Calculated properties

mBEEF gives Co₄NbTa₄W₂Zr (Amm2, no. 38) (-0.75% (001) biaxial strain) a D(E) averaged from about 0.4 eV below to about 0.4 eV above E_F of 0.907 states/eV per atom.

WC predicts that ordered Sc₀.₅In₀.₂₅Al₀.₂₅N (Pm, no. 6) has a volume of 13.5 Å³ per atom.

DFT (PBEsol) predicts that PtNiGeSi (Pmm2) (at 2.5 GPa) (remark: without LO-TO splitting) has a maximum zone-center phonon frequency (no LO-TO splitting) of 395 1/cm.

hybrid DFT (HSE06) predicts that Cd4S2SeTe (P3m1) has a theoretical band-gap energy of 0.79 eV.

r2SCAN+SOC predicts that CuPt₄ (I4/m, no. 87) (+0.8% (001) biaxial strain) has a volume of 14.7 Å³ per atom.

rVV10 predicts that PtS₂Se₂Sn (C2/m, no. 12) has a formation energy per atom of -0.39 eV/atom.

PET-OMat-S (machine-learned potential) gives AgAl₂LiSe₂Te₂ (C2, no. 5) a K_0 of 39 GPa.

PET-OMAD-S (machine-learned potential) predicts that Cr₄Ru (I4/m, no. 87) (-2% (001) biaxial strain) has a lowest ω_opt(Γ) (< 0 if imaginary) of 164.5 1/cm.

WC gives ordered Mg₀.₂₅Zn₀.₇₅Se (P4̄3m, no. 215) a K_0 of 52 GPa.

DD-RSH-CAM gives S₆SnTiZr (Cm, no. 8) a theoretical band-gap energy of 1.42 eV.

DFT (r2SCAN) predicts that Cu5AuGa2 (I4/mmm) has a formation energy per atom of -0.07 eV/atom.

DFT (PBEsol) gives AlNaSi (P6₃/mmc, no. 194) (remark: doubtful: two programs disagree under PBEsol) a c-axis lattice thermal conductivity at 300 K of 1.292 W/m-K.